{"formula": "VAu3Te4", "sg": "P-43m", "xc": "PET-OMAD-S+D3(BJ) (machine-learned potential)", "bulk modulus B_0 [GPa]": 25}
{"formula": "W6IrNi", "sg": "Pm-3", "xc": "PBEsol", "bulk modulus B_0 [GPa]": 317}
{"formula": "AgYTe2", "sg": "P-3m1", "xc": "PET-OMAD-S+D3(BJ) (machine-learned potential)", "bulk modulus B_0 [GPa]": 61}
{"formula": "Hf2CdC", "sg": "R-3m", "xc": "HSE06", "bulk modulus B_0 [GPa]": 124}
{"formula": "GaPtNiLa", "sg": "R3m", "xc": "SevenNet-0 (machine-learned potential)", "bulk modulus B_0 [GPa]": 99}
{"formula": "NaZnP", "sg": "P63/mmc", "xc": "PBEsol", "bulk modulus B_0 [GPa]": 45}
{"formula": "VAlCl6", "sg": "R-3", "xc": "PBEsol", "bulk modulus B_0 [GPa]": 40}
{"formula": "InRh3Mg2", "sg": "Cmmm", "xc": "HSE12s", "bulk modulus B_0 [GPa]": 146}